[r²SCAN + SOC] BiSb3Te6 (space group R-3m) (remark: The undoped crystal's own electrons and holes change the coefficient by 10 μV/K or more up to 10¹⁸ per cm³ at 300 K, up to 10¹⁹ at 600 K and up to 10²⁰ at 900 K, and the second set's often at heavier doping and lower temperature too. Those values hang on the gap, and on giving electrons and holes the same relaxation time. r2SCAN usually makes a gap too narrow. HSE06 gives these bands a gap of 0.14 eV): undoped Seebeck coefficient at 300 K in the density-of-states scattering model = -137 μV/K, undoped Seebeck coefficient at 600 K in the density-of-states scattering model = -90 μV/K, undoped Seebeck coefficient at 900 K in the density-of-states scattering model = -78 μV/K
[HSE06 + SOC] ThCu2K2S4 (space group C2/m): undoped Seebeck coefficient at 900 K in the density-of-states scattering model = -536 μV/K
[HSE06 + SOC] MgY4Se7 (space group Cm): undoped Seebeck coefficient at 600 K in the density-of-states scattering model = -54 μV/K, undoped Seebeck coefficient at 900 K in the density-of-states scattering model = -146 μV/K
[r²SCAN + SOC] TaO2 (space group I41/a) (remark: The undoped crystal's own electrons and holes change the coefficient by 10 μV/K or more up to 10¹⁹ per cm³ at 600 K and up to 10²⁰ at 900 K, and the second set's often at heavier doping and lower temperature too. Those values, of which some even have their sign reversed, hang on the gap, and on giving electrons and holes the same relaxation time. r2SCAN usually makes a gap too narrow. HSE06 gives these bands a gap of 1.32 eV; The holes are so heavy that they may hop rather than move in bands, which the calculation assumes): undoped Seebeck coefficient at 600 K in the density-of-states scattering model = -306 μV/K, undoped Seebeck coefficient at 900 K in the density-of-states scattering model = -247 μV/K
[r²SCAN + SOC] ZnSrAsF (space group P4/nmm) (remark: The undoped crystal's own electrons and holes change the coefficient by 10 μV/K or more up to 10¹⁸ per cm³ at 900 K, and the second set's often at heavier doping and lower temperature too. Those values hang on the gap, and on giving electrons and holes the same relaxation time. r2SCAN usually makes a gap too narrow. HSE06 gives these bands a gap of 1.42 eV): undoped Seebeck coefficient at 600 K in the density-of-states scattering model = -780 μV/K, undoped Seebeck coefficient at 900 K in the density-of-states scattering model = -539 μV/K
[r²SCAN + SOC] Sr5As4 (space group Cmce) (remark: The undoped crystal's own electrons and holes change the coefficient by 10 μV/K or more up to 10¹⁸ per cm³ at 600 K and up to 10¹⁹ at 900 K, and the second set's often at heavier doping and lower temperature too. Those values hang on the gap, and on giving electrons and holes the same relaxation time. r2SCAN usually makes a gap too narrow. HSE06 gives these bands a gap of 1.03 eV): undoped Seebeck coefficient at 600 K in the density-of-states scattering model = 442 μV/K, undoped Seebeck coefficient at 900 K in the density-of-states scattering model = 272 μV/K
[r²SCAN + SOC] Cr2PtO8 (space group C2/m) (remark: The undoped crystal's own electrons and holes change the coefficient by 10 μV/K or more up to 10¹⁹ per cm³ at 900 K, and the second set's often at heavier doping and lower temperature too. Those values, of which some even have their sign reversed, hang on the gap, and on giving electrons and holes the same relaxation time. r2SCAN usually makes a gap too narrow. HSE06 gives these bands a gap of 2.12 eV): undoped Seebeck coefficient at 600 K in the density-of-states scattering model = -595 μV/K, undoped Seebeck coefficient at 900 K in the density-of-states scattering model = -377 μV/K
[HSE06 + SOC] Ba2TeSe5 (space group Cm): undoped Seebeck coefficient at 600 K in the density-of-states scattering model = -573 μV/K, undoped Seebeck coefficient at 900 K in the density-of-states scattering model = -426 μV/K
[r²SCAN + SOC] AgGaOS (space group P21/c) (remark: The undoped crystal's own electrons and holes change the coefficient by 10 μV/K or more up to 10¹⁸ per cm³ at 900 K, and the second set's often at heavier doping and lower temperature too. Those values hang on the gap, and on giving electrons and holes the same relaxation time. r2SCAN usually makes a gap too narrow. HSE06 gives these bands a gap of 1.91 eV): undoped Seebeck coefficient at 900 K in the density-of-states scattering model = -666 μV/K
[r²SCAN + SOC] La3SbN2 (space group Pmmn) (remark: The undoped crystal's own electrons and holes change the coefficient by 10 μV/K or more up to 10¹⁸ per cm³ at 300 K, up to 10¹⁹ at 600 K and up to 10²⁰ at 900 K, and the second set's often at heavier doping and lower temperature too. Those values hang on the gap, and on giving electrons and holes the same relaxation time. r2SCAN usually makes a gap too narrow. HSE06 gives these bands a gap of 0.25 eV): undoped Seebeck coefficient at 300 K in the density-of-states scattering model = -173 μV/K, undoped Seebeck coefficient at 600 K in the density-of-states scattering model = -75 μV/K, undoped Seebeck coefficient at 900 K in the density-of-states scattering model = -33 μV/K
[r²SCAN + SOC] TaSb2 (space group C2/m) (remark: The undoped crystal's own electrons and holes change the coefficient by 10 μV/K or more up to 10²⁰ per cm³ at 300 K, up to 10²¹ at 600 K and up to 10²¹ at 900 K, and the second set's often at heavier doping and lower temperature too. Those values, of which some even have their sign reversed, hang on the overlap, and on giving electrons and holes the same relaxation time. HSE06 gives these bands no gap): undoped Seebeck coefficient at 300 K in the density-of-states scattering model = -17 μV/K, undoped Seebeck coefficient at 600 K in the density-of-states scattering model = -23 μV/K, undoped Seebeck coefficient at 900 K in the density-of-states scattering model = -19 μV/K
[r²SCAN + SOC] In3Rh (space group P42/mnm) (remark: The undoped crystal's own electrons and holes change the coefficient by 10 μV/K or more up to 10²¹ per cm³ at 300 K, up to 10²¹ at 600 K and up to 10²¹ at 900 K, and the second set's often at heavier doping and lower temperature too. Those values, of which some even have their sign reversed, hang on the overlap, and on giving electrons and holes the same relaxation time. HSE06 gives these bands no gap): undoped Seebeck coefficient at 300 K in the density-of-states scattering model = -10 μV/K, undoped Seebeck coefficient at 600 K in the density-of-states scattering model = -16 μV/K, undoped Seebeck coefficient at 900 K in the density-of-states scattering model = -19 μV/K